Simulation summary

[PBE] Zn4ZrP2As2 (space group P4/mmm), germanium dopant on an arsenic site (8-fold site), 25% Ge substitution: lattice parameter along the a axis = 3.942 Å, c = 11.58 Å, mean distance between the dopant and its 8 nearest neighbours = 2.623 Å, per-atom volume change ΔV/V_0 = -0.711 %